First-principles data

At the PBEsol on r2SCAN geometries level, the recoil ejection of OH from the surface of initially bare amorphous HfO₂, then with 0.8 HBr per nm² added (outward momentum normal to the surface imparted to the entire OH moiety, attached via 2 O–Hf bonds with its O lying 1.17 Å beneath the topmost atom, 1.19 nm² simulation cell, 0 K) (remark: not checked against measurements; a learned potential made the glass) shows a rigid separation energy of neutral OH from the surface (no atoms relaxed) of 6.78 eV.